DFT results

LAK on r2SCAN geometries predicts that AlP (F-43m) with Si on 1.56% of the Al sites (3.8×10²⁰ cm⁻³) (periodic array of neutral dopants, at the undoped r2SCAN lattice, no spin-orbit coupling) (remark: not checked against measurements) has an EF − E_CBM of the pure host at equal electron concentration with a homogeneous compensating background charge of 0.214 eV. r2SCAN meta-GGA gives a Rh-for-Sn substitution in tetragonal rutile tin dioxide (charge-state-specific ground-state geometry) (remark: the supercell may bias an open shell's anisotropy; not checked against measurements) a minimum principal component of the elastic dipole tensor, charge state +1, Fermi level at the valence band maximum (positive for expansion) of -8.8 eV, an intermediate principal component of the defect elastic dipole in charge state +1, Fermi energy at the valence-band maximum, positive for a defect that expands the host of -6.0 eV and an elastic dipole tensor, max. principal value (q = +1, EF at VBM, > 0 for expansion) of -5.2 eV. r2SCAN+rVV10 predicts that the etch step (*Ge)SiH2(OH) + H2O(g) → *GeH + SiH2(OH)2(g) (H2O breaking the last Si-Ge back bond) on (111)-oriented germanium in which every top surface atom carries one H atom (simulation box with 1.25 nm² in-plane area) (remark: its k-points omit Γ, so the gap may be too wide) has an E_HOMO − E_vac of the slab before reaction of -4.84 eV, an E_LUMO − E_vac of the slab before reaction of -3.36 eV and a top of the slab's occupied states relative to vacuum at the end of the step, with any evolved gas removed of -4.69 eV. PBEsol on r2SCAN geometries predicts that K diffusion by exchange with a vacancy in hexagonal ZrB2 (zirconium diboride) [#191] (substitutional on the Zr site, paired with V_Zr) (remark: the same calculation in r2SCAN missed its lab check; may not be converged with the cell's size) has a Q at fixed vacancy concentration of 5.38 eV.